Computed values

According to r2SCAN+rVV10, cuprous oxide in Cmcm, orthorhombic has an energy relative to the Pn-3m structure of 95.36 meV/atom.